* Sn3Si6C [Imm2], +1% biaxial strain in the (001) plane: HSE06 (remark: doubtful: the k-mesh, or the interpolation on it, may be too coarse) density of states within about 0.2 eV of the Fermi energy 0.097 states/eV per atom
* MgZnGa [P63/mmc]: PET-OMat-S (machine-learned potential) arithmetic mean of the Voigt and Reuss shear moduli 13.74 GPa, E_Hill 37.66 GPa, single-crystal elastic constant C11 88.09 GPa, single-crystal elastic constant C12 48.76 GPa, single-crystal elastic constant C13 37.43 GPa, single-crystal elastic constant C33 47.33 GPa
* Nb2Pd [P4/nmm]: optB86b-vdW (remark: doubtful: it includes the strain energy of another functional's geometry) formation energy -0.22 eV per atom
* Ga3In3PSb5 [Pmm2]: PBEsol formation energy 0.02 eV per atom
* CsInTe [Cmcm]: HSE06 (remark: doubtful: it includes the strain energy of another functional's geometry) formation energy -0.77 eV per atom
* ferroelectric LiO3Ta [R3c], strained +2.25% in shear between [0001] and [11-20]: r2SCAN total energy per atom referenced to zero strain 1.580 meV atom⁻¹, shearing stress (τ) 2.218 GPa
* BeAg2PbSe4 [I-4]: HSE06 (remark: doubtful: it includes the strain energy of another functional's geometry) formation energy -0.38 eV per atom
* O6S2Sc6Se [P-31m]: HSE06 theoretical energy band gap 2.86 eV
* AlCo2Sn [I4/mmm]: r2SCAN (remark: doubtful: it includes the strain energy of another functional's geometry) energy per atom referenced to the P4/mmm-ordered phase with 67% unlike pairs -13.45 meV atom⁻¹
* Mo2PtS8V [P2/m]: rev-vdW-DF2 net magnetization 0.09 μB per atom
* CdCu2O2Se2Sr2 [I4/mmm]: HSE06 theoretical energy band gap 1.25 eV
* Ag2SnS2Te [Imm2]: PBEsol formation energy -0.18 eV per atom